Computed values

Formula	Case	Method	Remark	⁷¹Ga quadrupole coupling constant (C_Q) [MHz]	Electric-field-gradient (EFG) asymmetry η
a-InGaZnO$_4$ (cooling rate 270 K/ps)	Ga atom (bonded to 5 O; 3.06 Å from the defect) at an O vacancy holding two H (charge 0; as two H on metals; the missing O was bonded to 2 In, 1 Ga and 1 Zn; nearest metals Ga at 1.8 Å, In at 2.2 Å, In at 2.3 Å, Zn at 2.3 Å and In at 3.6 Å)	r²SCAN	such values missed their lab check; a learned potential made the glass; the sign means little, as η is near 1	11.6	0.95